Computed values

| compound | symmetry | system | theory | result | experiment |
|---|---|---|---|---|---|
| Mg3La3NiPd2 | P-62m | - | PBEsol | density of states within about 0.2 eV of the Fermi level 0.754 states/eV per atom | - |
| trigonal Ti₂Nb₂Cu₃ | P3m1, trigonal | - | r²SCAN | volume 14.7 Å³/atom | - |
| orthorhombic KLaAs | Imm2, orthorhombic | under 6 GPa | PET-MAD-S 1.6 (machine-learned potential) | volume 27.1 Å³/atom | - |
| rhombohedral AuScO₂ | R3̄m, rhombohedral | constrained to the AgScO₂ lattice | PBEsol+U | bulk modulus 148 GPa | - |
| monoclinic CoIrGe₂ | P2₁, monoclinic | uniaxial strain ∥ [001]: +1.6% | MACE-MPA-0 (machine-learned potential) | volume 13.9 Å³/atom | - |
| tetragonal ScCr₄C₄ | I4/m, tetragonal | - | mTASK | density of states within about 0.2 eV of the Fermi level 0.673 states/eV per atom | - |
| orthorhombic Ta₂Pt₃ | Immm, orthorhombic | - | SCAN+rVV10 | density of states within about 0.2 eV of the Fermi level 0.504 states/eV per atom | - |
| AuAs3O6 | P2/m | - | r²SCAN | energy of formation -0.67 eV/atom | - |
| hexagonal Na₂Cd₂GeSn | P6̄m2, hexagonal | constrained to the Na₂Zn₂GeSn lattice | HSE06 | density of states within about 0.2 eV of the Fermi level 0.240 states/eV per atom | - |
| BaIrSiO6 | P312 | - | r²SCAN+rVV10 | net moment 0.33 μB/atom | - |
| HfZr6In | Amm2 | -1.6% uniaxial strain along [001] | r²SCAN | density of states within about 0.4 eV of the Fermi level 1.151 states/eV per atom; energy relative to the unstrained cell 1.924 meV/atom; uniaxial stress, positive in tension -1.802 GPa | - |
| hexagonal lanthanum sesquioxide | P3̄m1, trigonal | uniaxial strain ∥ [112̄0]: +2% | PBE0@PBE | calculated smallest direct gap 6.549 eV | La2O3 (C-form, Ia-3): optical gap 5.6 eV (film, onset of strong absorption, UV absorption edge) |